## La2Ru2Zn3 (C2/m)
r2SCAN results
phonon-limited resistivity at 300 K: 87.0 μΩ cm

## Na2MgPb (P63/mmc)
r2SCAN results
mean phonon frequency (Na): 129 cm-1
mean phonon frequency (Mg): 179 cm-1
mean phonon frequency (Pb): 64 cm-1

## YAgTe2O8 (I-4), 600 K
r2SCAN results
lattice thermal conductivity within one 100 nm grain (a): 1.4 W/(m K)
lattice thermal conductivity within one 100 nm grain (b): 1.4 W/(m K)
lattice thermal conductivity within one 100 nm grain (c): 1.1 W/(m K)

## SrCa(O2)2 (C2)
r2SCAN results
vibrational free energy (50 K): 57 meV/atom
vibrational free energy (100 K): 56 meV/atom
vibrational free energy (200 K): 46 meV/atom
vibrational free energy (298 K): 27 meV/atom
vibrational free energy (600 K): -70 meV/atom
vibrational free energy (1000 K): -254 meV/atom

## LiSrAlF6 (P-31c), electrons
HSE06 with spin–orbit coupling results
Seebeck coefficient at 900 K (doping 1e+18 per cm³): -567 μV/K
Seebeck coefficient at 900 K (doping 1e+19 per cm³): -370 μV/K
Seebeck coefficient at 900 K (doping 1e+20 per cm³): -185 μV/K

## CaY2ZrO6 (R3), at 300 K
r2SCAN results
cubic forces at classical thermal displacements percent of harmonic: 15
four phonon percent of heat carrying phonons scattering: 3
tunnelling percent of conductivity: 3

## Li3VO4·6H2O (R3), electrons in the conduction band
HSE06 with spin–orbit coupling results
remark: The electrons are so heavy that they may hop rather than move in bands, which the calculation assumes
highest power factor over relaxation time (300 K): 6.4 ×10¹⁰ W/(m K² s)
highest power factor over relaxation time (600 K): 4.2 ×10¹⁰ W/(m K² s)
highest power factor over relaxation time (900 K): 3.0 ×10¹⁰ W/(m K² s)

## Ge8Se7S (P-1), 600 K
r²SCAN+rVV10 results
cubic forces at classical thermal displacements percent of harmonic: 27
four phonon percent of heat carrying phonons scattering: 17

## CuMg2InS4 (I-42m), holes
r²SCAN with spin–orbit coupling results
Seebeck coefficient at 300 K (doping 1e+18 per cm³): 729 μV/K
Seebeck coefficient at 300 K (doping 1e+19 per cm³): 531 μV/K
Seebeck coefficient at 300 K (doping 1e+20 per cm³): 337 μV/K
Seebeck coefficient at 300 K (doping 1e+21 per cm³): 163 μV/K

## Zn(NO3)2 (Pa-3)
r2SCAN results
mean phonon frequency (Zn): 146 cm-1
mean phonon frequency (N): 949 cm-1
mean phonon frequency (O): 498 cm-1

## scandium tungsten oxide (Sc2W3O12) (Pbcn), mobile holes (h⁺)
HSE06 results
remark: The holes are so heavy that they may hop rather than move in bands, which the calculation assumes
highest power factor over relaxation time (300 K): 6.2 ×10¹⁰ W/(m K² s)
highest power factor over relaxation time (600 K): 7.9 ×10¹⁰ W/(m K² s)
highest power factor over relaxation time (900 K): 8.5 ×10¹⁰ W/(m K² s)

## BiGaTeO6 (P312), 300 K
r2SCAN results
median free path (heat carriers): 23 nm
median speed (heat carriers): 2.4 km/s
median lifetime (heat carriers): 11 ps